Simulation summary

We ran r2SCAN meta-GGA on CsCdGaP2 in C2/m and found that its ρ_calc is 4.388 g/cm3, its mean nearest-neighbor separation is 2.694 angstrom, its cell length a is 13.65 angstrom, its cell length b is 4.154 angstrom, its unit-cell edge length c is 10.19 angstrom and its interaxial angle β in the conventional cell is 98.74 deg.